[r2SCAN] Mn₃Mo₂Si (#194): ΔEf = -0.2 eV atom⁻¹
[r2SCAN] FO₂Sb (#15): incompressibility = 68 GPa
[r2SCAN] AsGaPoZn(112̄0) (#160): surface energy γ = 0.3 J m⁻²
[r2SCAN] CoFeSb(111) (#216): surface energy γ = 1.5 J m⁻²
[r2SCAN] AuGaZr (#216): relative energy of the ZrBeSi-type structure = 18 meV/atom
[r²SCAN+U] Fe₈O₁₈Ti₃ (#143): magnetization M = 0.0 μ_B/atom
[r²SCAN+DMFT at 600 K with a fixed double counting, paramagnetic] Cr₂H₅Mn₃ (#139), double counting: fixed, bands: r2scan, kelvin: 600: gap in the paramagnetic DMFT spectral function = 0.0 eV, largest long-lived local moment of the paramagnet along a single axis from dynamical mean-field theory = 1.15 μB, highest DMFT-calculated instantaneous local moment along the quantization axis = 2.31 μB
[r2SCAN] AlC₂₈Li₂S₈V₃(0001) (#148): surface energy γ = 0.1 J m⁻²
[r2SCAN] Mn₃O₈Si (#164): calculated bandgap = 1.7 eV
[r2SCAN] AcGeNi₂ (#166): atomic volume = 19 Å³ per atom
[r2SCAN] Os₃Ru₆Sb₄Ti₇ (#160): ΔEf = -0.7 eV atom⁻¹
[r2SCAN] Be₄Ga₂Ge₃N₁₀Si(150) (#5) (remark: may be polar): surface energy γ = 2.4 J m⁻²
[r2SCAN] BCN (P2/m): ΔEf = -0.7 eV atom⁻¹
[r2SCAN] Ga2Mo3N6 (P63/mcm): ΔEf = -0.5 eV atom⁻¹
[r2SCAN] AgK₄S₂Te(112̄) (#5): surface energy γ = 0.2 J m⁻²
[r2SCAN] N₂Ti₃(011̄2) (#167): vacuum work function = 3.1 eV
[r2SCAN] GaO₂Y (#156): magnetization M = 0.0 μ_B/atom
[HSE06] AgInS₂ (#166): calculated minimum direct energy gap = 0.91 eV [expt.: AgInS2 (chalcopyrite, I-42d): band gap = 1.9 eV]
[r2SCAN] CoSi₂Sn (#127): atomic volume = 20 Å³ per atom
[r²SCAN+U] AlFeO₆Rh₂ (#187): G-modulus = 96 GPa, E = 252 GPa
[HSE06] triclinic CuF₃Na: calculated minimum direct energy gap = 4.65 eV
[r²SCAN+U] C₂MnO₆Sr (#149): density = 3.53 g cm⁻³
[r²SCAN+DMFT at 600 K with a fixed double counting, paramagnetic] TiC6 (R-3m), double counting: fixed, bands: r2scan, kelvin: 600: gap in the paramagnetic DMFT spectral function = 0.0 eV, largest long-lived local moment of the paramagnet along a single axis from dynamical mean-field theory = 1.00 μB, highest DMFT-calculated instantaneous local moment along the quantization axis = 1.73 μB
[r²SCAN+U] IrNiO₆Sr (#163): incompressibility = 112 GPa